Calculated properties

Task: estimate the LAK result for cubic CdZrO₃ (cell parameters taken from CaZrO₃).
Answer: density of states within about 0.2 eV of the Fermi level 0.195 states/eV per atom

Q: What does PBE give for RuNbN2 [P4/mmm] (on the lattice of TaNbN2)?
A: The density of states within about 0.2 eV of the Fermi level is 0.590 states/eV per atom and the mean Fermi velocity is 3.787 10⁵ m/s.

Q: What does PBEsol give for Mo2Ru3 [P-3m1]?
A: The density of states within about 0.2 eV of the Fermi level is 0.980 states/eV per atom.

Task: estimate the LDA result for NbAs [Fm-3m].
Answer: density of states within about 0.2 eV of the Fermi level 0.852 states/eV per atom

Q: What does r2SCAN give for cubic Laves phase ZrV₂?
A: The density of states within about 0.2 eV of the Fermi level is 2.046 states/eV per atom.

Task: estimate the PBEsol result for α-W.
Answer: density of states within about 0.2 eV of the Fermi level 0.466 states/eV per atom and mean Fermi velocity 8.046 10⁵ m/s

Task: estimate the PBEsol result for PdNi3 [Cmmm].
Answer: density of states within about 0.2 eV of the Fermi level 1.631 states/eV per atom, mean Fermi velocity 2.426 10⁵ m/s, spin polarisation near the Fermi level -78.96 %, largest spin moment on one atom 0.734 μB, Drude plasma energy (mean over directions) 6.796 eV and resistivity times mean free path, ρλ (mean over directions) 4.473 10⁻¹⁶ Ω m²

Q: What does r2SCAN give for SrMn₂BiO₆ [I4mm] (-3.6% strain along [100], no Poisson relaxation)?
A: The density of states within about 0.2 eV of the Fermi level is 0.108 states/eV per atom, the spin polarisation near the Fermi level is 100 %, the largest spin moment on one atom is 2.942 μB and the uniaxial stress, positive in tension is -12.00 GPa.

Task: estimate the PW91 result for WTaIr2Co4 [Amm2].
Answer: density of states within about 0.2 eV of the Fermi level 0.756 states/eV per atom, spin polarisation near the Fermi level 6.11 % and largest spin moment on one atom 0.252 μB

Task: estimate the PBE+D3(BJ) result for MoReS₂Se₂ [P-6m2] (biaxially strained by +0.8% in the (0001) plane).
Answer: density of states within about 0.2 eV of the Fermi level 0.427 states/eV per atom, energy relative to the unstrained cell 1.269 meV/atom and mean in-plane stress, positive in tension 1.340 GPa

Q: What does PBEsol give for Ba₂PbSnO₆ [P4/mmm] (biaxially strained by -0.5% in the (001) plane) (remark: doubtful)?
A: The density of states within about 0.2 eV of the Fermi level is 0.042 states/eV per atom.

Q: What does PBEsol give for NiFe [P-6m2]?
A: The density of states within about 0.2 eV of the Fermi level is 0.945 states/eV per atom, the mean Fermi velocity is 3.160 10⁵ m/s, the spin polarisation near the Fermi level is -42.14 %, the largest spin moment on one atom is 2.337 μB, the Drude plasma energy (mean over directions) is 5.660 eV and the Drude plasma energy (in the basal plane) is 5.890 eV.
Measurements on Fe0.5Ni0.5 (alloy, Fm-3m) find an ordered moment of 2.54 μB (single crystal, for Fe, 300 K, disordered, neutron scattering).

Task: estimate the PBEsol result for Co₂NiAl₆ [P-3m1].
Answer: density of states within about 0.2 eV of the Fermi level 0.589 states/eV per atom

Task: estimate the PBEsol result for AlB2-type YB₂.
Answer: density of states within about 0.2 eV of the Fermi level 0.332 states/eV per atom and mean Fermi velocity 6.012 10⁵ m/s

Task: estimate the PBEsol result for stannite-type Cu₂FeSnSe₄ (uniaxial strain ∥ [110]: -1%).
Answer: density of states within about 0.2 eV of the Fermi level 0.456 states/eV per atom, spin polarisation near the Fermi level -44.98 %, largest spin moment on one atom 2.975 μB, energy relative to the unstrained cell 0.456 meV/atom and uniaxial stress, positive in tension -0.604 GPa

Q: What does r2SCAN give for YRe₂SiC [Cmcm] (uniaxial strain ∥ [001]: +1.5%)?
A: The density of states within about 0.2 eV of the Fermi level is 0.453 states/eV per atom, the energy relative to the unstrained cell is 2.472 meV/atom and the uniaxial stress, positive in tension is 3.333 GPa.